Q: What does r²SCAN ΔSCF on r²SCAN+rVV10 geometries give for a surface Ti atom (bonded to 5 N, and to Cl of the adsorbate; level with the adsorbate-free surface's top heavy atom; one of 4 alike) beside intact adsorbed TiCl4 on bare TiN(100) (coverage 0.86 per nm²) (remark: its lab check passed, but had no case like this; its calibration, in a metal, may not carry over)?
A: The core-level Ti 2p3/2 binding energy (from the Fermi level, calibrated to one measured line) is 454.88 eV.